First-principles data

Calculations on HgNi4Np (#216) (element: H) with DFT (r2SCAN) yield an average H binding energy at interstitial sites of -0.01 eV/atom, a volumetric strain ΔV/V0 due to filling with H of 6.4 %, a hydrogen atoms accommodated per host formula unit of 1, a decomposition energy after filling with hydrogen (negative if stable) of 61 meV per atom and a ΔV per inserted H atom of 5.5 Å^3.

With r2SCAN+U, we obtain for NbMnO4 (#2) (element: H) an average H binding energy at interstitial sites of 0.98 eV/atom, a volumetric strain ΔV/V0 due to filling with H of 4.9 % and a hydrogen atoms accommodated per host formula unit of 0.5.

Calculations on HfMn (Pm-3m) (element: H) with DFT (r2SCAN) yield an average H binding energy at interstitial sites of 0.69 eV/atom, a volumetric strain ΔV/V0 due to filling with H of 4.0 %, a hydrogen atoms accommodated per host formula unit of 1, a decomposition energy after filling with hydrogen (negative if stable) of 133 meV per atom and an abs(ΔV) per H atom added of 1.4 Å^3.

With DFT (r2SCAN), we obtain for IrHf (#63) (element: H) an average H binding energy at interstitial sites of 0.18 eV/atom, a volumetric strain ΔV/V0 due to filling with H of 17.9 %, a hydrogen atoms accommodated per host formula unit of 2, a decomposition energy after filling with hydrogen (negative if stable) of -39 meV per atom and an abs(ΔV) per H atom added of 3.2 Å^3.

Calculations on Ni4LuB (#191) with DFT (r2SCAN) yield an average H binding energy at interstitial sites of 0.20 eV/atom, a volumetric strain ΔV/V0 due to filling with H of 1.5 %, a hydrogen atoms accommodated per host formula unit of 0.5, a decomposition energy after filling with hydrogen (negative if stable) of 7 meV per atom and a mean hydrogen binding energy in the H-filled host of 0.20 eV.

With r2SCAN+U, we obtain for RhMn2O6 (#12) (element: H) an average H binding energy at interstitial sites of 1.20 eV/atom, a volumetric strain ΔV/V0 due to filling with H of 3.1 %, a hydrogen atoms accommodated per host formula unit of 1, a decomposition energy after filling with hydrogen (negative if stable) of 36 meV per atom and a mean hydrogen binding energy in the H-filled host of 1.20 eV.

Calculations on InCu2La2 (#127) (element: H) with DFT (r2SCAN) yield an average H binding energy at interstitial sites of 0.61 eV/atom, a volumetric strain ΔV/V0 due to filling with H of 4.6 %, a hydrogen atoms accommodated per host formula unit of 2, a decomposition energy after filling with hydrogen (negative if stable) of 82 meV per atom and an abs(ΔV) per H atom added of 2.8 Å^3.

With DFT-PBE, we obtain for La2Ni3Rh (R-3m) (element: H) an average H binding energy at interstitial sites of 0.18 eV/atom, a volumetric strain ΔV/V0 due to filling with H of 24.5 %, a hydrogen atoms accommodated per host formula unit of 6, a decomposition energy after filling with hydrogen (negative if stable) of 84 meV per atom and a ΔV per inserted H atom of 4.2 Å^3.

With DFT (r2SCAN), we obtain for Ga2In3PdCa3 (#189) (element: H) an average H binding energy at interstitial sites of 0.38 eV/atom, a volumetric strain ΔV/V0 due to filling with H of 0.7 %, a hydrogen atoms accommodated per host formula unit of 1, a decomposition energy after filling with hydrogen (negative if stable) of 60 meV per atom and an abs(ΔV) per H atom added of 1.4 Å^3.

With DFT (r2SCAN), we obtain for InPdGd (#189) an average H binding energy at interstitial sites of 0.44 eV/atom, a volumetric strain ΔV/V0 due to filling with H of 1.9 %, a hydrogen atoms accommodated per host formula unit of 0.67, a decomposition energy after filling with hydrogen (negative if stable) of -2 meV per atom and a mean hydrogen binding energy in the H-filled host of 0.44 eV.

With DFT (r2SCAN), we obtain for IrNi3La2 (#166) (element: H) an average H binding energy at interstitial sites of 0.41 eV/atom, a volumetric strain ΔV/V0 due to filling with H of 44.9 %, a hydrogen atoms accommodated per host formula unit of 6 and a decomposition energy after filling with hydrogen (negative if stable) of 47 meV per atom.

Calculations on AlCu3TiSc (#160) (element: H) with DFT (r2SCAN) yield an average H binding energy at interstitial sites of 0.31 eV/atom, a volumetric strain ΔV/V0 due to filling with H of 5.3 %, a hydrogen atoms accommodated per host formula unit of 2, a decomposition energy after filling with hydrogen (negative if stable) of 170 meV per atom and a ΔV per inserted H atom of 2.3 Å^3.

With DFT (r2SCAN), we obtain for Er2RhIr (P4/mmm) (element: H) (remark: 4f levels left out) an average H binding energy at interstitial sites of 0.38 eV/atom, a volumetric strain ΔV/V0 due to filling with H of 4.5 %, a hydrogen atoms accommodated per host formula unit of 1, a decomposition energy after filling with hydrogen (negative if stable) of 39 meV per atom and a ΔV per inserted H atom of 3.4 Å^3.

With DFT (r2SCAN), we obtain for InHo (#221) (element: H) (remark: 4f levels left out) an average H binding energy at interstitial sites of 0.02 eV/atom, a volumetric strain ΔV/V0 due to filling with H of 30.1 %, a decomposition energy after filling with hydrogen (negative if stable) of 332 meV per atom, a ΔV per inserted H atom of 5.2 Å^3 and a mean hydrogen binding energy in the H-filled host of 0.02 eV.